Computed values

According to Stillinger-Weber (force field), Cd7Se2Te5 (space group R3m, rhombohedral) has a C44 of 20.41 GPa, an isotropic Poisson ratio (VRH) of 0.289, a longitudinal wave speed c_L in a polycrystal of 3.586 km/s, a S-wave velocity of the polycrystalline material of 1.952 km/s and an elastic Debye temperature θ_D of 204.0 K. At the PBE level, carbon (C) (space group Fd-3m, cubic) (-0.5% (001) biaxial strain) shows a softest optical mode frequency at q = 0 (negative if unstable) of 1300 cm⁻¹, a ⟨ε_∞⟩ of 5.843, a mean long-wavelength refractive index of 2.417 and an optical birefringence (extraordinary minus ordinary) of 0.015. When unstrained C (diamond, Fd-3m) is measured, the electronic permittivity is 5.7 and the refractive index is 2.42 (visible light). When unstrained C (graphite, P63/mmc) is measured, the size of the birefringence is 0.5 (single crystal).